A complex of an In-for-Hf substitution and Li at an interstitial site in monoclinic hafnia (P2_1/c, No. 14) (charge -1, spin 1/2, about C1 symmetry, nucleus: Hf with 7 O at 2.04 to 2.24 Å, 3.31 Å from the atom with the most spin) was studied in PBEsol on HSE06 geometries (remark: hardly checked against measurements for such a metal; this charge is never the stable one; the orbital term is left out, and may be large; the isotropic part lacks core polarization), where its isotropic component of the ¹⁷⁷Hf hyperfine tensor equals 12.0 MHz and its axial part (A∥ − A_iso)/2 of the ¹⁷⁷Hf hyperfine tensor equals -1.07 MHz. Al on Si's site next to La on Hf's site in HfSiO4 (I41/amd) (charge -1, spin 1/2, about C1 symmetry, nucleus: Hf with 8 O at 2.05 to 2.30 Å, 2.05 Å from the atom with the most spin) was studied in DD-PBE0 on HSE06 geometries (remark: the isotropic part lacks core polarization), where its isotropic component of the ¹⁷⁷Hf hyperfine tensor equals -19.3 MHz and its axial part (A∥ − A_iso)/2 of the ¹⁷⁷Hf hyperfine tensor equals 0.40 MHz. Within r2SCAN on HSE06 geometries, a complex of a N-for-O substitution and a Ti-for-Hf substitution in HZO (Pc, No. 7) (polar orthorhombic phase, Hf and Zr in alternate (001) planes, charge 0, spin 1/2, on the O site with 2 Hf and 1 Zr at a mean 2.11 Å, about C1 symmetry, nucleus: Hf with 6 O at 2.03 to 2.27 Å and 1 N at 2.26 Å, 2.26 Å from the atom with the most spin) (remark: hardly checked against measurements for such a metal; this charge is never the stable one; the isotropic part lacks core polarization) is found to have an isotropic component of the ¹⁷⁷Hf hyperfine tensor of -16.8 MHz and an axial part (A∥ − A_iso)/2 of the ¹⁷⁷Hf hyperfine tensor of -0.55 MHz.